Computed values

* BaRh3Cu2 (P6/mmm): MACE-MPA-0 (machine-learned potential) shear modulus (Hill average) 49.65 GPa, Young's modulus (Hill average) 129.5 GPa, elastic constant C11 164.3 GPa, elastic constant C12 78.49 GPa, elastic constant C13 79.38 GPa, elastic constant C33 188.5 GPa
* Ru3PtAl4 (Pmmm, #47): SevenNet-0 (machine-learned potential) shear modulus (Hill average) 51.25 GPa, Young's modulus (Hill average) 140.5 GPa, Poisson's ratio (Hill average) 0.370, longitudinal speed of sound in a polycrystal 5.213 km/s, transverse speed of sound in a polycrystal 2.365 km/s, elastic Debye temperature 331.5 K
* Ga3InAlN5 (R3m): PET-OMat-S (machine-learned potential) shear modulus (Hill average) 119.7 GPa, Young's modulus (Hill average) 299.5 GPa, elastic constant C11 395.6 GPa, elastic constant C12 131.3 GPa, elastic constant C13 74.01 GPa, elastic constant C33 457.4 GPa
* YPd5Te (P4/mmm, #123): MACE-MPA-0 (machine-learned potential) shear modulus (Hill average) 35.08 GPa, Young's modulus (Hill average) 95.49 GPa, elastic constant C11 143.8 GPa, elastic constant C12 97.70 GPa, elastic constant C13 97.57 GPa, elastic constant C33 160.1 GPa
* Sr2SnTe3 (P-3m1, #164), at the lattice parameters of Ca2SnTe3: DFT (r2SCAN) shear modulus (Hill average) 27.37 GPa, Young's modulus (Hill average) 70.58 GPa, elastic constant C11 89.69 GPa, elastic constant C12 28.79 GPa, elastic constant C13 47.03 GPa
* MnGaAl3 (Imma, #74): PET-OMat-S (machine-learned potential) shear modulus (Hill average) 62.50 GPa, Young's modulus (Hill average) 151.2 GPa, Poisson's ratio (Hill average) 0.209, longitudinal speed of sound in a polycrystal 6.240 km/s, transverse speed of sound in a polycrystal 3.783 km/s, elastic Debye temperature 497.7 K
* Ti5CoSi2 (P-4m2, #115): PET-OMat-S (machine-learned potential) shear modulus (Hill average) 51.21 GPa, Young's modulus (Hill average) 136.5 GPa, elastic constant C11 193.0 GPa, elastic constant C12 111.7 GPa, elastic constant C13 85.20 GPa, elastic constant C33 286.9 GPa
* Sr4CaZn (P4/mmm, #123): PET-OMAD-S (machine-learned potential) shear modulus (Hill average) 10.51 GPa, Young's modulus (Hill average) 25.79 GPa, elastic constant C11 35.65 GPa, elastic constant C12 3.08 GPa, elastic constant C13 10.14 GPa, elastic constant C33 23.88 GPa